Calculated properties

compound, space group, system, method, remark, result
dinickel silicide (Ni2Si), "Pnma, No. 62", "Ti impurity, rich limits set by the pure elements or spontaneous vacancies, ignoring other compounds", optB86b-vdW on r2SCAN geometries, the same calculation in r2SCAN missed its lab check, "equilibrium activation energy Q for diffusion via Ni vacancies in the Ni-rich limit, measured from its lowest-energy site 3.93 eV; Q (V_Ni mechanism, equilibrium, Si-rich, from the most stable site) 1.76 eV"
Ni2Al3, P-3m1, "dissolved In, rich limits set by the pure elements or spontaneous vacancies, ignoring other compounds", PBEsol on r2SCAN geometries, the same calculation in r2SCAN missed its lab check; this route is in doubt, "equilibrium activation energy Q for diffusion via Ni vacancies in the Ni-rich limit, measured from its lowest-energy site 6.69 eV; Q (V_Al mechanism, equilibrium, Ni-rich, from the most stable site) 2.66 eV; Q (V_Ni mechanism, equilibrium, Al-rich, from the most stable site) 2.55 eV; equilibrium activation energy Q for diffusion via Al vacancies in the Al-rich limit, measured from its lowest-energy site 3.69 eV"